- ScTlSSe [P-6m2]: LDA formation energy -1.37 eV per atom
- Mg4Te5O3 [R3]: SCAN (remark: doubtful: it includes the strain energy of another functional's geometry) formation energy -1.07 eV per atom
- Cu3Hg2S3Te2 [No. 160]: r2SCAN+D3(BJ)-ATM formation energy -0.15 eV per atom
- BeCs4P2 [No. 166]: BEEF-vdW formation energy -0.38 eV per atom
- Ag2SnZn [No. 65]: revTPSS (remark: doubtful: it includes the strain energy of another functional's geometry) formation energy 0.05 eV per atom
- Na2SnTe4Zr [No. 10]: PBEsol formation energy -0.75 eV per atom
- GeIn2 [No. 12]: LDA (remark: doubtful: it includes the strain energy of another functional's geometry) formation energy 0.11 eV per atom
- AlCaMgSi2 [No. 119]: MACE-MPA-0 (machine-learned potential) formation energy -0.27 eV per atom
- Al3InSb5Sc [No. 44]: TM (remark: doubtful: it includes the strain energy of another functional's geometry) formation energy -0.07 eV per atom
- FeTaTeSe2 [Pm]: r2SCAN+D3(BJ) (remark: not the ground state) formation energy -0.54 eV per atom
- CsKRb2S2 [No. 115]: SevenNet-l3i5+D3(BJ) (machine-learned potential) formation energy -1.14 eV per atom
- Nb3Pd8Ti [No. 71]: WC (remark: doubtful: it includes the strain energy of another functional's geometry) formation energy -0.46 eV per atom